Simulation summary

## zinc-blende InSb (space group F-43m), (110) surface, 6.9 Å film
optB88-vdW results
computed energy gap: 0.30 eV
expt.: bulk InSb (zincblende, F-43m): band gap 0.18 eV (298 K)

## orthorhombic AlGaIn₂As₄ (space group Pmm2)
HSE06 results
computed energy gap: 1.13 eV

## tetragonal PbZr₂SiO₈ (space group I4̄m2)
PBE results
computed energy gap: 2.23 eV

## rhombohedral Nb₂TaN₃(101̄0) surface (space group R32), 4.4 Å film
HSE06 results
computed energy gap: 0.00 eV

## cubic BP
HSE06 results
computed energy gap: 1.97 eV
expt.: band gap 2.1 eV (indirect)

## trigonal CuAl₂(112̄0) surface (space group P3̄m1), 4.3 Å film
r2SCAN results
computed energy gap: 0.00 eV
expt.: bulk CuAl2 (CuAl2 type, I4/mcm): band gap 0 eV (a metal, no gap)

## tetragonal Al₄ZnNi(100) surface (space group I422), 9.1 Å film
r2SCAN results
computed energy gap: 0.00 eV

## SrPbSiGeO6 (space group Pmmm)
PBE+D3 results
computed energy gap: 0.52 eV